First-principles data

When an O atom (bonded to 2 In and 1 Zn; to 2 In and 2 Zn without the defect; 2.70 Å from the defect) at interstitial H (charge +1; as a hydroxyl; nearest metals Zn at 2.5 Å, In at 2.6 Å, Ga at 3.0 Å, In at 3.0 Å and In at 3.2 Å) in am-InGaZnO4 is calculated with HSE06 on r²SCAN geometries (remark: such values missed their lab check; a learned potential made the glass; includes a lasting rearrangement of the glass), the quadrupole coupling C_Q of ¹⁷O is 4.39 MHz.